| formula | space group | case | theory | remark | result | measured |
|---|---|---|---|---|---|---|
| Sn2STe | Amm2 | - | rev-vdW-DF2 | - | V/N 28.1 Å^3/atom | - |
| Al2 S5 Se1 Zn3 | R3, rhombohedral | - | DFT-HSE06 | - | formation energy per atom -1.03 eV per atom | - |
| N-Nb2O5 | - | -2.4% biaxial strain in the (001) plane | DFT-PBEsol | doubtful: the cell isn't fully relaxed | average electron effective mass 0.72 mₑ | Nb2O5 (α): electron mass = 4 m_e (oxygen-deficient, n-type, Seebeck effect) |
| Al1 Cu1 Te2 | Pmm2, orthorhombic | - | DFT-r2SCAN | - | V/N 27.4 Å^3/atom | - |
| C9H6FeO8 | P-1, triclinic | at 1 GPa | HSE06+D3(BJ) | - | lowest optical phonon frequency at Γ (imaginary shown as negative) 41.94 cm⁻¹ | - |
| Al3 As2 Bi2 In1 | P3m1, trigonal | - | DFT-r2SCAN | - | density 5.540 g/cm³; mean NN distance 2.607 Å; a-axis lattice constant 4.294 Å; cell parameter along the c axis 14.33 Å; ⟨d⟩ from the Bi site to its 4 NNs 2.741 Å | - |
| GaSb | Fm-3m | - | DFT-r2SCAN | - | density 6.729 g/cm³; mean NN distance 2.870 Å; a-axis lattice constant 5.739 Å; ⟨d⟩ from the Sb site to its 6 NNs 2.870 Å | GaSb (F-43m): density = 5.62 g/cm³ (298 K) |
| Au3 Mn2 Pd1 | Cmmm, orthorhombic | - | PET-OMat-S (machine-learned potential) | doubtful: it relaxed to a cell whose proportions differ from the given one's by over 8% | formation energy per atom -0.15 eV per atom | - |
| Al2 As4 Ga5 P3 | R3m, rhombohedral | - | DFT-r2SCAN | - | V/N 21.7 Å^3/atom | - |
| C1 Ge2 Si2 | Imm2, orthorhombic | -2.4% biaxial strain in the (100) plane | GFN1-xTB (tight binding) | - | V/N 17.9 Å^3/atom | - |
| Mo2 Nb1 Se8 W1 | P3m1, trigonal | - | r2SCAN+D3(BJ) | - | formation energy per atom -0.76 eV per atom | - |
| Mg1 O6 Sn1 Y2 | P-6m2, hexagonal | - | DFT-HSE06 | - | V/N 13.3 Å^3/atom | - |
| C18H14N2S4 | P21/c, monoclinic | +1% biaxial strain in the (100) plane | HSE06+D3(BJ) | doubtful | hole effective mass mh* harmonically averaged over directions 5.245 mₑ | - |
| IrRh2CoAl4 | R-3m | - | DFT-HSE06 | doubtful: it includes the strain energy of another functional's geometry | formation energy per atom -1.08 eV per atom | - |
| Cl6 Cs2 Li1 Sc1 | Fm-3m, cubic | - | WC | doubtful | average electron effective mass 2.54 mₑ | - |
| Ag1 Ca1 O2 | P4/mmm, tetragonal | - | DFT-r2SCAN | - | density of states within about 0.2 eV of the Fermi energy 0.330 states/eV per atom; average Fermi velocity 5.621 10⁵ m/s | - |